H-Ge(110) surface with each top Ge atom singly terminated, etch step (*Ge)(*GeH)2Ge• + CH2F2(g) → (*Ge)(*GeH)2GeF + CH2F(g) (the dangling bond taking F from CH2F2), 1.36 nm² cell; r²SCAN+rVV10 (remark: its k-points omit Γ, so the gap may be too wide); slab valence band maximum (VBM) including surface states, relative to vacuum, before reaction -4.88 eV; lowest unoccupied level of the slab relative to the vacuum level before reaction -4.07 eV; vacuum-referenced energy of the slab's highest occupied state after reaction and desorption of any volatile product -5.18 eV
adsorbate-free anatase TiO2(101), etch step *OH + *OH → *O + H2O(g) (H2O forming from OH and a neighbouring OH; once the site has reacted with 2 HBr), 1.16 nm² cell; r²SCAN+rVV10 (remark: the initial surface may have a lower form); slab valence band maximum (VBM) including surface states, relative to vacuum, before reaction -7.52 eV; lowest unoccupied level of the slab relative to the vacuum level before reaction -5.54 eV
hydroxylated α-Al2O3(0001) surface with 15.3 nm⁻² of bridging OH, reaction O-AlMeCl* + N2O → O-AlCl(OMe)* + N2 (oxidant's insertion; following O-H* + AlMe2Cl → O-AlMeCl* + CH4; the grafted Al is bonded to one O and two OH of the surface), 1.37 nm² cell; r²SCAN+rVV10; highest occupied orbital energy E_HOMO of the unreacted slab (vacuum level at zero) -6.27 eV; slab LUMO energy relative to vacuum before the reaction step -1.31 eV; μz(TS) − μz(initial surface) per cell with z pointing out of the surface 0.04 e Å; Hirshfeld net atomic charge of the reacting aluminum in the activated complex 0.42 e
hydroxylated monoclinic ZrO2(-111), with 4.5 bridging OH per nm², 1.33 nm² cell; HSE06//r²SCAN+rVV10; valence band maximum of the slab relative to vacuum -7.20 eV; conduction band minimum of the slab relative to vacuum -1.72 eV
β-Si3N4(0001) slab covered with 6.0 Cl/nm² and 6.0 NH/nm², etch step (*N)2(*NH)SiCl + H2O(g) → (*N)(*NH)SiCl(OH) + *NH (H2O breaking the Si-N back bond (to *N)), 1.50 nm² cell; r²SCAN+rVV10 (remark: one edge is a state of the slab's back); slab valence band maximum (VBM) including surface states, relative to vacuum, before reaction -6.42 eV; lowest unoccupied level of the slab relative to the vacuum level before reaction -1.85 eV
amorphous SiO2 with 4.1 F per nm², etch step (*O)3SiF + HF(g) → (*O)2SiF2 + *OH (HF breaking the Si-O back bond), at the Si that starts bonded to F at 1.56, O at 1.61, O at 1.62 and O at 1.64 Å, whose 1.64 Å bond breaks, 1.45 nm² cell; r²SCAN+rVV10 (remark: one edge is a state of the slab's back; one patch of a glass that a learned potential made; one site of one small amorphous model; the surface is metastable, as it has a lower form); slab valence band maximum (VBM) including surface states, relative to vacuum, before reaction -8.84 eV; lowest unoccupied level of the slab relative to the vacuum level before reaction -2.35 eV
bare bixbyite Y2O3(111), etch step *Y + *OH + HF(g) → *Y-F + H2O(g) (HF turning OH into H2O; once the site has reacted with 1 HF), 1.94 nm² cell; r²SCAN+rVV10; slab valence band maximum (VBM) including surface states, relative to vacuum, before reaction -5.57 eV; lowest unoccupied level of the slab relative to the vacuum level before reaction -2.06 eV; change in the slab's outward dipole per simulation cell on going from the unreacted surface to the saddle point -0.15 e Å
bare InP(110), etch step *PH + HCl(g) → Cl (on 1 In) + *PH-H (HCl splitting its H-Cl bond; once the site has reacted with 1 HCl), 1.47 nm² cell; r²SCAN+rVV10 (remark: its k-points omit Γ, so the gap may be too wide); slab valence band maximum (VBM) including surface states, relative to vacuum, before reaction -5.94 eV; lowest unoccupied level of the slab relative to the vacuum level before reaction -4.05 eV